First-principles data

According to PBEsol, a (110)-oriented Sc5CoGa4 surface (space group P4/mmm) (4.5 Å thick film) has a N(E) within ~0.2 eV of E_F of 0.938 states/eV per atom and a largest atomic spin magnetic moment of 0.000 Bohr magnetons.
At the v2-sregTM level, a (001)-oriented Rh2Pt surface (space group I4/mmm) (11.5 Å thick film) shows a N(E) within ~0.2 eV of E_F of 1.825 states/eV per atom.
At the r2SCAN+SOC level, a (0001)-oriented Au6Zn8Ga surface (space group R-3) (10.7 Å thick film) shows a N(E) within ~0.2 eV of E_F of 0.352 states/eV per atom.
According to r2SCAN+D3(BJ), a (001)-oriented Cu8Sn surface (space group I4/mmm) (7.4 Å thick film) (remark: doubtful: the k-mesh, or the interpolation on it, may be too coarse) has a N(E) within ~0.2 eV of E_F of 0.214 states/eV per atom.
At the r2SCAN+rVV10 level, HfZr2Ga2 (space group P4/mbm) shows a N(E) within ~0.2 eV of E_F of 1.069 states/eV per atom.
At the r2SCAN level, a (100)-oriented Ru5Ir4 surface (space group I4/mmm) (4.0 Å thick film) shows a N(E) within ~0.2 eV of E_F of 1.109 states/eV per atom.
At the r2SCAN level, a nanosheet of Ta2Mo3S5Se5 (space group Cm) (N = 2 layers) shows a N(E) within ~0.2 eV of E_F of 0.391 states/eV per atom.
According to PBEsol, a (110)-oriented YAgCu surface (space group I4mm) (10.0 Å thick film) has a N(E) within ~0.2 eV of E_F of 0.511 states/eV per atom.
At the r2SCAN level, a (110)-oriented Sr2CaAu surface (space group Pnma) (9.4 Å thick film) shows a N(E) within ~0.2 eV of E_F of 0.871 states/eV per atom.
At the r2SCAN level, a (101)-oriented CaY2Au3 surface (space group P4/mmm) (10.1 Å thick film) shows a N(E) within ~0.2 eV of E_F of 0.707 states/eV per atom.
At the LDA level, a (110)-oriented Ti3Al7 surface (space group C2/m) (11.2 Å thick film) shows a N(E) within ~0.2 eV of E_F of 0.524 states/eV per atom.
At the PBEsol level, PdNi3 (space group P4/mmm) shows a N(E) within ~0.2 eV of E_F of 1.597 states/eV per atom, an average Fermi velocity of 2.379 10⁵ m/s, a spin polarization P close to the Fermi level of -74.22 %, a Hill-averaged shear modulus G_H of 89.37 GPa, a modulus of elasticity (Hill average) of 235.8 GPa and a c11 of 345.6 GPa.
According to r2SCAN+SOC, a (100)-oriented Mg5In surface (space group Amm2) (8.1 Å thick film) (remark: doubtful) has a N(E) within ~0.2 eV of E_F of 0.341 states/eV per atom.
At the PBEsol level, the (110) surface of ScTe (space group P4/nmm) (8.4 Å film) shows a N(E) within ~0.2 eV of E_F of 0.625 states/eV per atom.
According to HSE06, a (110)-oriented ZrAg5 surface (space group P4/mmm) (8.3 Å thick film) has a N(E) within ~0.2 eV of E_F of 0.486 states/eV per atom.
At the HSE06 level, the (111) surface of L12 TiIr3 (space group Pm-3m) (6.6 Å film) shows a N(E) within ~0.2 eV of E_F of 0.709 states/eV per atom.